Computed values

monoclinic RhTe₃ (space group P2₁/c, No. 14), (111̄)-oriented surface by r2SCAN+rVV10 → surface formation energy 0.61 J/m²
orthorhombic Sc₅Si₂S₃ (space group Pmmn, No. 59), (001)-oriented surface by r²SCAN → surface formation energy 0.61 J/m²
monoclinic LiCaCuSiS₄ (space group P2₁/c, No. 14), (101)-oriented surface by r²SCAN → surface formation energy 0.38 J/m²
tetragonal Ti₃TaO₈ (space group P4̄m2, No. 115), (100)-oriented surface by r²SCAN → surface formation energy 0.88 J/m²
orthorhombic Sc₃Al₈Ge (space group Pmmm, No. 47), (010)-oriented surface by r²SCAN → surface formation energy 1.25 J/m²
cubic Sr₄Bi₃Te (space group Im3̄m, No. 229), (321)-oriented surface by r2SCAN+rVV10 → surface formation energy 0.44 J/m²
CuAu-ordered GaAlAs₂, (100)-oriented surface by r²SCAN → surface formation energy 0.79 J/m²
hexagonal TaW₃C₄ (space group P6̄m2, No. 187), (101̄0)-oriented surface by r²SCAN → surface formation energy 3.51 J/m²
tetragonal LiGe (space group I4₁/amd, No. 141), (001)-oriented surface by r²SCAN → surface formation energy 0.36 J/m²
trigonal LaAl₂Si₂ (space group P3̄m1, No. 164), (011̄3)-oriented surface by r²SCAN → surface formation energy 0.90 J/m²
triclinic Pb₄La₄Ti₇O₂₄ (space group P1, No. 1), (1̄11)-oriented surface by r²SCAN → surface formation energy 0.95 J/m²
tetragonal Ga₇AlSb₄As₄ (space group P4̄2m, No. 111), (103)-oriented surface by r2SCAN+rVV10 → surface formation energy 0.85 J/m²
monoclinic Cd₂Se₃S (space group Cm, No. 8), (010)-oriented surface by r2SCAN+rVV10 → surface formation energy 0.49 J/m²
tetragonal BaPd₄Sb₄ (space group I4/m, No. 87), (100)-oriented surface by r²SCAN → surface formation energy 0.49 J/m²
tetragonal PdGa₂Te₄ (space group I4/m, No. 87), (110)-oriented surface by r²SCAN → surface formation energy 0.41 J/m²
monoclinic ScAsTe₃ (space group C2/m, No. 12), (401)-oriented surface by r2SCAN+rVV10 → surface formation energy 0.23 J/m²
tetragonal YOF (space group P4/nmm, No. 129), (001)-oriented surface by r²SCAN → surface formation energy 1.01 J/m²
monoclinic CuNOF₆ (space group C2, No. 5), (001)-oriented surface by r2SCAN+U+rVV10 (remark: perhaps lowered by a distortion) → surface formation energy 0.05 J/m²
Cu2SiO3 (space group Cmc21), (100) surface by r²SCAN → surface formation energy 0.56 J/m²
trigonal Rb₂Na₂Sn₂Sb₂BrCl (space group P3̄m1, No. 164), (011̄3)-oriented surface by r2SCAN+rVV10 → surface formation energy 0.49 J/m²
tetragonal Ag₂ZnSiTe₄ (space group I4̄, No. 82), (110)-oriented surface by r2SCAN+rVV10 → surface formation energy 0.56 J/m²
orthorhombic YSc₄O (space group Cmcm, No. 63), (021)-oriented surface by r2SCAN+rVV10 → surface formation energy 1.29 J/m²
tetragonal Nb₂Fe₂SnTe (space group P4̄m2, No. 115), (201)-oriented surface, nonmagnetic calculation by r2SCAN+rVV10 (remark: may be polar) → surface formation energy 2.37 J/m²
tetragonal Zr₂OsPtSb₂ (space group P4̄m2, No. 115), (001)-oriented surface by r²SCAN → surface formation energy 1.72 J/m²
orthorhombic TiTa₅W₅B₂ (space group Amm2, No. 38), (001)-oriented surface by r²SCAN → surface formation energy 3.52 J/m²
Be3TeSe2 (space group Cc), (33-1) surface by r2SCAN+rVV10 → surface formation energy 0.64 J/m²
orthorhombic Al₃Te₅ (space group Pmma, No. 51), (100)-oriented surface by r²SCAN → surface formation energy 0.13 J/m²
monoclinic MgCdZn₂P₄ (space group P2₁, No. 4), (102)-oriented surface by r²SCAN → surface formation energy 0.71 J/m²
cubic TlBiTe₂ (space group Fd3̄m, No. 227), (210)-oriented surface by r2SCAN+rVV10 (remark: perhaps lowered by a distortion) → surface formation energy 0.39 J/m²
3C-SiC, (111)-oriented surface by r²SCAN (remark: may be polar) → surface formation energy 4.25 J/m²; vs measured: SiC (hexagonal, P63mc): mean surface energy 3 J/m²
Nb3W (space group Pmma), (101) surface by r²SCAN → surface formation energy 2.76 J/m²
orthorhombic SnONH (space group Pnma, No. 62), (101)-oriented surface by r2SCAN+rVV10 → surface formation energy 1.39 J/m²